{"compound": "Ni2CuGe4", "space_group": "#166", "method": "BEEF-vdW", "D(E) averaged from about 0.2 eV below to about 0.2 eV above EF [states/eV per atom]": 0.376}
{"compound": "Ca5P3H", "space_group": "#193", "system": "neutral vacancy on the H sublattice (V_{H}), 36 atoms per supercell", "method": "N12-SX", "calculated largest Eg near the Fermi energy [eV]": 0.808, "calculated occupied-unoccupied gap [eV]": 0.808, "total spin moment ms of the cell [μ_B]": 1, "maximum site-projected spin moment [μ_B]": 0.030}
{"compound": "Ca2TiGeO6", "space_group": "#87", "method": "r2SCAN meta-GGA", "electron effective mass m* [mₑ]": 0.81}
{"compound": "Au3Sn2Bi", "space_group": "#11", "method": "DFT (PBEsol)", "remark": "without LO-TO splitting", "top zone-centre optical mode [1/cm]": 142}